| compound | case | functional | remark | separation of the rhodium atom from its closest neighbor [angstrom] |
|---|---|---|---|---|
| Rh atom dissolved interstitially in amorphous GeO2 | charge -1, mean over cells' lowest sites | r2SCAN | this method missed its lab check; a learned potential made the glass | 1.98 |
| added Rh atom in borophosphosilicate glass, 3 B + 2 P per 14 Si | charge +1, mean over cells' lowest sites | r2SCAN | this method missed its lab check; the glass is a bond-switching model | 2.21 |
| Rh atom dissolved interstitially in amorphous Ge2As3Se5 | charge -1, mean over cells' lowest sites | r2SCAN | this method missed its lab check; a learned potential made the glass; the guest binds to a flaw of the glass in some cells | 2.41 |
| extra Rh atom in PSG with P:Si = 1:8 | charge -1, mean over cells' lowest sites | r2SCAN | this method missed its lab check; the glass is a bond-switching model | 2.04 |